We ran r2SCAN on tetragonal Rh2CaP2 (I4/mmm) and found that its calculated density is 6.57 g/cm3, its energy relative to competing phases is 32 meV/atom, its cohesive energy per atom is 5.01 eV/atom and its density of states at the Fermi energy is 0.63 per eV per atom. When NaCl-type rubidium hydride is calculated with r2SCAN, the calculated density is 2.65 g/cm3, the energy relative to competing phases is -79 meV/atom and the cohesive energy per atom is 1.80 eV/atom. As measured, it has a density of 2.595 g/cm³ (X-ray density) and a cohesive energy of 1.82 eV per atom. When AuCu3-type Pt3Y is calculated with r2SCAN, the calculated density is 16.28 g/cm3, the cohesive energy per atom is 6.33 eV/atom and the density of states at the Fermi energy is 0.718 per eV per atom. We ran r2SCAN on Cd3O2Cl2 (P21/c) and found that its calculated density is 5.64 g/cm3, its energy relative to competing phases is -5 meV/atom and its cohesive energy per atom is 2.95 eV/atom. We ran r2SCAN+rVV10 on monoclinic BaAsS3 (P21/c) and found that its calculated density is 4.01 g/cm3 and its cohesive energy per atom is 4.04 eV/atom. When CsCl-type RhMg is calculated with PBE, the calculated density is 6.94 g/cm3, the energy relative to competing phases is -75 meV/atom, the cohesive energy per atom is 4.05 eV/atom and the density of states at the Fermi energy is 0.56 per eV per atom. We ran rev-vdW-DF2 on monoclinic BaCI (P21/c) and found that its calculated density is 4.25 g/cm3 and its energy relative to competing phases is 128 meV/atom. We ran r2SCAN+rVV10 on chalcopyrite copper aluminum diselenide and found that its calculated density is 4.83 g/cm3, its energy relative to competing phases is -35 meV/atom and its cohesive energy per atom is 4.06 eV/atom. Experiment gives it a density of 4.7 g/cm³ (chalcopyrite).